Q: What does DFT-PBEsol give for Ag2BeSiO4 (space group Pc)?
A: The mean distance from the Ag site to its 4 nearest neighbours is 2.385 Å.

Task: estimate the PBE+D3(BJ) result for Ag₃Ga₃Se₅Te (space group Cm).
Answer: mean distance from the Ag site to its 4 nearest neighbours 2.722 Å

Task: estimate the rev-vdW-DF2 result for AgGaSeTe (space group Cm).
Answer: mean distance from the Ag site to its 4 nearest neighbours 2.766 Å